* zinc-blende Si0.5Ge0.5, Ni at an interstitial site (Ni_i), chemically ordered alloy, most stable configuration at every charge state: r2SCAN (remark: not checked against measurements) V_rel (q = 0) 5.7 Å3, slope of the defect formation energy versus biaxial strain in the (001) plane (tensile positive) for charge state 0 -39 meV/%, lowest slope of formation energy vs. tensile strain among defect orientations, uniaxial stress along [110], charge 0 -28 meV/%, strain derivative of the defect formation energy for uniaxial stress along [110] (tensile strain positive), charge state 0, maximum over defect orientations -10 meV/%
* TiSi2 in Fddd, F on Si's site, with a the shortest axis and c the longest: r2SCAN defect relaxation volume (192-site supercell) 2.3 Å3, d_min(defect–Ti) 2.05 angstrom, off-center displacement of the F defect atom 0.55 angstrom, Bader charge on the F point-defect atom -0.81 e
* rock-salt ZrN in Fm-3m, Si on Zr's site: PBEsol (remark: not checked against measurements) relaxation volume -5.9 Å3, biaxial strain coefficient of the formation energy, (001) plane, tensile strain positive 160 meV/%, strain derivative of the defect formation energy under uniaxial tension along [100] 67 meV/%
* 3C-SiC in F-43m, O on C's site next to P on Si's site, in its lowest form at each charge: r2SCAN (remark: not checked against measurements) Ω_rel for q = +1 with E_F at the valence-band maximum 0.6 Å3, defect relaxation volume in charge state +1 at E_F = E_CBM 0.2 Å3, change in formation energy per unit tensile biaxial strain in the (001) plane for charge state +1 with the Fermi level at the valence band maximum -12 meV/%, dE_f/dε for uniaxial stress ∥ [110] (ε > 0 in tension, q = +1, E_F = E_VBM, min. over orientations) -93 meV/%, upper limit over orientations of the formation energy vs. tensile strain slope, uniaxial stress along [110], charge +1, Fermi energy at the valence band edge 80 meV/%